Computed values

Formula; Symmetry; Case; Method; Remark; Result
4H-SiC; P63mc; In on C's site, 4H polytype, hexagonal (h) C site, charge +2, 3 unpaired electrons, no free-carrier scattering, 1e20 defects/cm³, averaged over directions; r2SCAN + T-matrix and Boltzmann transport; "this method missed its lab check on dopants that give free carriers; leaves out scattering by the defect's spin or reorientation"; lattice thermal conductivity at 300 K (with only the defect's mass change) 160 W/(m K)
alpha-alumina; -; substitutional vanadium impurity at the Al site, charge -1, 3 unpaired electrons, no free-carrier scattering, 1e20 defects/cm³, averaged over directions; PBEsol (partly with r2SCAN force constants) + T-matrix and Boltzmann transport; "the same calculation in r2SCAN missed its lab check on dopants that give free carriers; the defect's scattering is probably a little low; leaves out scattering by the defect's spin or reorientation"; lattice thermal conductivity at 300 K (with only the defect's force-constant change) 33.6 W/(m K)